{"formula": "Ba₂GeO₂S₂", "sg": "P2₁/m, no. 11", "xc": "r²SCAN", "formation energy [eV per atom]": -2.22}